At the r2SCAN meta-GGA level, tetragonal KAuC2 (space group No. 131) (-1.2% biaxial strain in the (001) plane) shows a calculated bandgap energy of 2.1 eV.
According to HSE06 hybrid DFT, orthorhombic YMoO3 (space group No. 62) (remark: not the ground state) has a calculated bandgap energy of 1.7 eV.